r2SCAN+rVV10 predicts that the reaction Al(CH3)3(g) → Al(CH3)2* + CH3* (dissociative adsorption) at the two atoms of one dimer (bare As and bare As) on clean AlAs(001) with a c(4×4)β surface reconstruction (the dimer is the middle one of its block, 1.28 nm² cell) has a TS bond length of the new Al-As bond of 4.00 Å, a TS bond length of the new C-As bond of 2.14 Å and a TS bond length of the scissile Al-C bond of 2.44 Å.